First-principles data

| compound | system | theory | remark | result |
|---|---|---|---|---|
| non-crystalline In–Ga–Zn oxide with [In]:[Ga]:[Zn] = 3:2:1 | In atom (neighbours O at 2.13, 2.15, 2.16, 2.17, 2.18 and 2.42 Å; nearest metal Ga at 2.86 Å; 5.12 Å from the defect) at an O vacancy holding one H (charge 0; as H on metal; the missing O was bonded to 1 Ga and 3 Zn; nearest metals Zn at 1.7 Å, Ga at 1.8 Å, Zn at 2.0 Å, In at 3.2 Å and Ga at 3.5 Å) | r2SCAN | a learned potential made the glass; this form is never the stable one in HSE06 | net s spin on the atom (in its PAW sphere) 0.002 electrons; net p spin on the atom (in its PAW sphere) 0.002 electrons; net d spin on the atom (in its PAW sphere) 0.002 electrons |
| amorphous InZnO_x (In/Zn = 2/1) | Zn atom (neighbours O at 1.86, 1.98, 2.03 and 2.15 Å; H at 1.75 Å; nearest metal Zn at 3.04 Å; 1.75 Å from the defect) at interstitial H (charge 0; as H on metal; nearest metals Zn at 1.7 Å, In at 2.1 Å, Zn at 3.0 Å, Zn at 3.3 Å and In at 3.4 Å) | r2SCAN | a learned potential made the glass; the structure isn't a minimum in HSE06; this form is never the stable one in HSE06 | net s spin on the atom (in its PAW sphere) -0.016 electrons; net p spin on the atom (in its PAW sphere) 0.000 electrons; net d spin on the atom (in its PAW sphere) 0.092 electrons |
| non-crystalline In–Ga–Zn oxide with [In]:[Ga]:[Zn] = 2:3:1 | O atom (neighbours In at 2.06 Å (which has 6 O), In at 2.09 Å (4 O), In at 2.12 Å (6 O); 3.33 Å from the defect) at an O vacancy holding one H (charge 0; as H on metal; the missing O was bonded to 2 In and 2 Ga; nearest metals In at 1.7 Å, Zn at 1.8 Å, Ga at 2.2 Å, Ga at 3.2 Å and Ga at 3.6 Å) | LAK on r2SCAN geometries | a learned potential made the glass; it may ionize in a larger cell; this form is never the stable one in HSE06 | net s spin on the atom (in its PAW sphere) 0.006 electrons; net p spin on the atom (in its PAW sphere) 0.053 electrons |
| amorphous InZnO_x (In/Zn = 1/1) | In atom (neighbours O at 2.07, 2.11, 2.12, 2.18 and 2.52 Å; nearest metal In at 3.10 Å; 2.43 Å from the defect) at an O vacancy (charge +1; the missing O was bonded to 4 In; nearest metals In at 2.1 Å, In at 2.3 Å, In at 2.4 Å, In at 2.4 Å and Zn at 3.3 Å) | HSE06 on r2SCAN geometries | a learned potential made the glass; it may ionize in a larger cell; this form is never the stable one in HSE06 | net s spin on the atom (in its PAW sphere) 0.009 electrons; net p spin on the atom (in its PAW sphere) 0.001 electrons; net d spin on the atom (in its PAW sphere) 0.002 electrons |
| amorphous GaZnO_x (Ga/Zn = 1/5) | Ga atom (neighbours O at 1.86, 1.86 and 1.87 Å; nearest metal Zn at 2.96 Å; 1.63 Å from the defect) with the most spin in its sphere at an O vacancy (charge +1; the missing O was bonded to 2 Ga and 1 Zn; nearest metals Ga at 1.6 Å, Zn at 2.0 Å, Ga at 2.9 Å, Zn at 3.0 Å and Ga at 3.4 Å) | HSE06 on r2SCAN geometries | a learned potential made the glass; this form is never the stable one in HSE06 | net s spin on the atom (in its PAW sphere) 0.105 electrons; net p spin on the atom (in its PAW sphere) 0.109 electrons; net d spin on the atom (in its PAW sphere) 0.010 electrons |
| amorphous InZnO_x (In/Zn = 1/2) | In atom (neighbours O at 2.09, 2.09, 2.09, 2.16 and 2.29 Å; nearest metal In at 3.22 Å; 3.16 Å from the defect) at an O vacancy holding one H (charge 0; as H on metal; the missing O was bonded to 1 In and 2 Zn; nearest metals Zn at 1.8 Å, Zn at 2.0 Å, In at 2.1 Å, In at 3.2 Å and Zn at 3.3 Å) | r2SCAN | a learned potential made the glass; it may ionize in a larger cell; this form is never the stable one in HSE06 | net s spin on the atom (in its PAW sphere) 0.005 electrons; net p spin on the atom (in its PAW sphere) 0.002 electrons; net d spin on the atom (in its PAW sphere) 0.001 electrons |
| amorphous InGaZnO4 of low density (5.53 g/cm³) | O atom (neighbours In at 2.11 Å (which has 5 O), In at 2.23 Å (6 O), In at 2.25 Å (6 O), In at 2.33 Å (4 O); 3.52 Å from the defect) at an O vacancy (charge +1; the missing O was bonded to 3 In; nearest metals In at 2.1 Å, In at 2.3 Å, In at 2.4 Å, Ga at 3.6 Å and Zn at 3.7 Å) | LAK on r2SCAN geometries | a learned potential made the glass; this form is never the stable one in HSE06 | net s spin on the atom (in its PAW sphere) 0.007 electrons; net p spin on the atom (in its PAW sphere) 0.042 electrons |
| non-crystalline In–Ga–Zn oxide with [In]:[Ga]:[Zn] = 5:1:6 | Zn atom (neighbours O at 1.95, 1.96, 1.99 and 2.00 Å; nearest metal Zn at 3.04 Å; 2.65 Å from the defect) at interstitial H (charge 0; as H on metal; nearest metals Ga at 1.8 Å, Zn at 2.6 Å, Zn at 2.7 Å, Ga at 2.7 Å and In at 3.1 Å) | HSE06 on r2SCAN geometries | a learned potential made the glass; this form is never the stable one in HSE06 | net s spin on the atom (in its PAW sphere) -0.002 electrons; net p spin on the atom (in its PAW sphere) -0.002 electrons; net d spin on the atom (in its PAW sphere) 0.001 electrons |
| amorphous In-Ga-Zn oxide (In:Ga:Zn = 3:1:2) | Zn atom (neighbours O at 1.95, 1.96 and 1.96 Å; nearest metal Ga at 2.89 Å; 1.72 Å from the defect) at an O vacancy holding one H (charge 0; as H on metal; the missing O was bonded to 3 In and 1 Ga; nearest metals Zn at 1.7 Å, Ga at 1.8 Å, In at 2.5 Å, Zn at 2.9 Å and Zn at 3.5 Å) | r2SCAN | a learned potential made the glass; this form is never the stable one in HSE06 | net s spin on the atom (in its PAW sphere) 0.035 electrons; net p spin on the atom (in its PAW sphere) 0.041 electrons; net d spin on the atom (in its PAW sphere) 0.009 electrons |
| amorphous InGaO_x (In/Ga = 3/1) | In atom (neighbours O at 2.10, 2.13, 2.14, 2.27, 2.28 and 2.29 Å; nearest metal In at 3.12 Å; 4.3 Å from the defect) at an O vacancy (charge +1; the missing O was bonded to 1 In and 2 Ga; nearest metals Ga at 1.7 Å, Ga at 2.2 Å, In at 2.2 Å, In at 3.2 Å and Ga at 3.2 Å) | HSE06 on r2SCAN geometries | a learned potential made the glass; this form is never the stable one in HSE06 | net s spin on the atom (in its PAW sphere) 0.004 electrons; net p spin on the atom (in its PAW sphere) 0.003 electrons; net d spin on the atom (in its PAW sphere) 0.001 electrons |
| amorphous InGaO_x (In/Ga = 1/5) | Ga atom (neighbours O at 1.84, 1.86, 1.87 and 1.89 Å; nearest metal Ga at 3.08 Å; 4.4 Å from the defect) at an O vacancy (charge +1; the missing O was bonded to 1 In and 2 Ga; nearest metals Ga at 1.6 Å, Ga at 1.7 Å, In at 2.6 Å, Ga at 3.3 Å and In at 3.7 Å) | LAK on r2SCAN geometries | a learned potential made the glass; this form is never the stable one in HSE06 | net s spin on the atom (in its PAW sphere) 0.004 electrons; net p spin on the atom (in its PAW sphere) 0.005 electrons; net d spin on the atom (in its PAW sphere) 0.001 electrons |
| amorphous GaZnO_x (Ga/Zn = 2/1) | Zn atom (neighbours O at 1.91, 1.95, 1.97 and 2.07 Å; nearest metal Ga at 2.98 Å; 3.6 Å from the defect) at an O vacancy holding one H (charge 0; as H on metal; the missing O was bonded to 2 Ga and 1 Zn; nearest metals Zn at 1.6 Å, Ga at 1.9 Å, Ga at 2.2 Å, Zn at 3.3 Å and Zn at 3.6 Å) | LAK on r2SCAN geometries | a learned potential made the glass; this form is never the stable one in HSE06 | net s spin on the atom (in its PAW sphere) -0.003 electrons; net p spin on the atom (in its PAW sphere) -0.002 electrons; net d spin on the atom (in its PAW sphere) 0.002 electrons |
| amorphous Ga2O3 | O atom (neighbours Ga at 1.87 Å (which has 4 O), Ga at 1.92 Å (5 O), Ga at 1.99 Å (6 O); 2.27 Å from the defect) at an O vacancy holding one H (charge 0; as H on metal; the missing O was bonded to 4 Ga; nearest metals Ga at 1.6 Å, Ga at 2.0 Å, Ga at 2.2 Å, Ga at 2.2 Å and Ga at 3.3 Å) | LAK on r2SCAN geometries | a learned potential made the glass; it may ionize in a larger cell; this form is never the stable one in HSE06 | net s spin on the atom (in its PAW sphere) 0.005 electrons; net p spin on the atom (in its PAW sphere) 0.045 electrons |
| non-crystalline In–Ga–Zn oxide with [In]:[Ga]:[Zn] = 1:2:1 | H atom (no metal; nearest O at 2.44 and 2.65 Å; H at 0.748 Å) at an O vacancy holding two H (charge +1; as H2; the missing O was bonded to 1 In, 1 Ga and 1 Zn; nearest metals Ga at 2.0 Å, Zn at 2.0 Å, In at 2.9 Å, Ga at 3.1 Å and Ga at 3.2 Å) | HSE06 on r2SCAN geometries | a learned potential made the glass; this form is never the stable one in HSE06 | net s spin on the atom (in its PAW sphere) 0.010 electrons |
| non-crystalline In–Ga–Zn oxide with [In]:[Ga]:[Zn] = 1:1:2 | Zn atom (neighbours O at 1.88, 1.91 and 1.94 Å; H at 1.73 Å; nearest metal Ga at 2.85 Å; 1.73 Å from the defect) at interstitial H (charge 0; as H on metal; nearest metals Zn at 1.7 Å, Zn at 2.0 Å, Ga at 2.6 Å, Ga at 3.3 Å and In at 3.3 Å) | HSE06 on r2SCAN geometries | a learned potential made the glass; the structure isn't a minimum in HSE06; this form is never the stable one in HSE06 | net s spin on the atom (in its PAW sphere) -0.011 electrons; net p spin on the atom (in its PAW sphere) 0.016 electrons; net d spin on the atom (in its PAW sphere) 0.047 electrons |
| non-crystalline In–Ga–Zn oxide with [In]:[Ga]:[Zn] = 1:3:2 | Ga atom (neighbours O at 1.83, 1.86 and 1.86 Å; nearest metal Ga at 3.11 Å; 1.57 Å from the defect) with the most spin in its sphere at an O vacancy (charge +1; the missing O was bonded to 2 Ga and 1 Zn; nearest metals Ga at 1.6 Å, Zn at 1.9 Å, Ga at 2.5 Å, Ga at 3.0 Å and In at 3.5 Å) | LAK on r2SCAN geometries | a learned potential made the glass; it may ionize in a larger cell; this form is never the stable one in HSE06 | net s spin on the atom (in its PAW sphere) 0.140 electrons; net p spin on the atom (in its PAW sphere) 0.111 electrons; net d spin on the atom (in its PAW sphere) -0.001 electrons |
| amorphous GaZnO_x (Ga/Zn = 1/1) | Zn atom (neighbours O at 1.90, 1.94, 2.02 and 2.15 Å; nearest metal Ga at 3.05 Å; 6.2 Å from the defect) at an O vacancy holding one H (charge 0; as H on metal; the missing O was bonded to 1 Ga and 3 Zn; nearest metals Zn at 1.7 Å, Zn at 2.0 Å, Ga at 2.2 Å, Zn at 2.3 Å and Ga at 3.3 Å) | HSE06 on r2SCAN geometries | a learned potential made the glass; this form is never the stable one in HSE06 | net s spin on the atom (in its PAW sphere) 0.004 electrons; net p spin on the atom (in its PAW sphere) 0.003 electrons; net d spin on the atom (in its PAW sphere) 0.001 electrons |
| non-crystalline In–Ga–Zn oxide with [In]:[Ga]:[Zn] = 1:4:1 | O atom (neighbours Ga at 1.81 Å (which has 3 O), Zn at 2.00 Å (5 O), Ga at 2.06 Å (5 O); 3.2 Å from the defect) at an O vacancy holding one H (charge 0; as H on metal; the missing O was bonded to 3 Ga; nearest metals Ga at 1.8 Å, Ga at 2.0 Å, Ga at 2.3 Å, In at 2.9 Å and Zn at 3.1 Å) | LAK on r2SCAN geometries | a learned potential made the glass; the structure isn't a minimum in HSE06; this form is never the stable one in HSE06 | net s spin on the atom (in its PAW sphere) 0.007 electrons; net p spin on the atom (in its PAW sphere) 0.097 electrons |
| amorphous GaZnO_x (Ga/Zn = 5/1) | Ga atom (neighbours O at 1.89, 1.93, 1.94, 1.99 and 2.06 Å; nearest metal Zn at 2.69 Å; 3.8 Å from the defect) at an O vacancy (charge +1; the missing O was bonded to 3 Ga; nearest metals Ga at 1.6 Å, Ga at 1.7 Å, Ga at 2.6 Å, Ga at 3.3 Å and Ga at 3.4 Å) | r2SCAN | a learned potential made the glass; the structure isn't a minimum in HSE06; this form is never the stable one in HSE06 | net s spin on the atom (in its PAW sphere) -0.001 electrons; net p spin on the atom (in its PAW sphere) -0.001 electrons; net d spin on the atom (in its PAW sphere) 0.000 electrons |
| non-crystalline In–Ga–Zn oxide with [In]:[Ga]:[Zn] = 4:1:1 | In atom (neighbours O at 2.17, 2.19, 2.19, 2.27, 2.29 and 2.33 Å; nearest metal Zn at 2.89 Å; 4.27 Å from the defect) at an O vacancy (charge +1; the missing O was bonded to 3 In; nearest metals In at 1.8 Å, In at 2.3 Å, In at 2.7 Å, In at 3.8 Å and In at 3.9 Å) | HSE06 on r2SCAN geometries | a learned potential made the glass; it may ionize in a larger cell; this form is never the stable one in HSE06 | net s spin on the atom (in its PAW sphere) 0.009 electrons; net p spin on the atom (in its PAW sphere) 0.001 electrons; net d spin on the atom (in its PAW sphere) 0.000 electrons |
| non-crystalline In–Ga–Zn oxide with [In]:[Ga]:[Zn] = 3:1:1 | In atom (neighbours O at 2.08, 2.12, 2.22 and 2.33 Å; nearest metal Zn at 3.25 Å; 2.24 Å from the defect) with the most spin in its sphere at an O vacancy (charge +1; the missing O was bonded to 4 In; nearest metals In at 2.2 Å, In at 2.2 Å, In at 2.3 Å, In at 2.3 Å and Ga at 3.8 Å) | r2SCAN | a learned potential made the glass; it may ionize in a larger cell; this form is never the stable one in HSE06 | net s spin on the atom (in its PAW sphere) 0.126 electrons; net p spin on the atom (in its PAW sphere) 0.090 electrons; net d spin on the atom (in its PAW sphere) 0.001 electrons |
| amorphous InGaO_x (In/Ga = 1/2) | O atom (neighbours Ga at 1.85 Å (which has 4 O), Ga at 1.88 Å (4 O), In at 2.09 Å (5 O); 2.36 Å from the defect) at interstitial H (charge 0; as H on metal; nearest metals Ga at 2.0 Å, Ga at 2.7 Å, Ga at 2.8 Å, Ga at 3.0 Å and Ga at 3.1 Å) | HSE06 on r2SCAN geometries | a learned potential made the glass; this form is never the stable one in HSE06 | net s spin on the atom (in its PAW sphere) 0.005 electrons; net p spin on the atom (in its PAW sphere) 0.038 electrons |
| amorphous InZnO_x (In/Zn = 1/5) | O atom (neighbours Zn at 1.97 Å (which has 4 O), In at 2.13 Å (4 O), Zn at 2.23 Å (5 O), In at 2.23 Å (4 O); 2.23 Å from the defect) at an O vacancy (charge +1; the missing O was bonded to 3 In; nearest metals In at 2.0 Å, In at 2.0 Å, In at 2.2 Å, Zn at 3.2 Å and Zn at 3.2 Å) | HSE06 on r2SCAN geometries | a learned potential made the glass; it may ionize in a larger cell; this form is never the stable one in HSE06 | net s spin on the atom (in its PAW sphere) 0.008 electrons; net p spin on the atom (in its PAW sphere) 0.058 electrons |